Calculated properties

Within HISS, a C vacancy with added 4 H near the interface of SiO2 on the polar faces of 4H-SiC (3.8 Å into the 4H-SiC from interface 1, the Si face, (0001), of 4H-SiC against SiO2) (remark: one site in one model; one charge is only metastable; the same calculation in HSE06 missed its lab check) is found to have an Et − Ev (+1/0), 4H-SiC of -0.11 eV.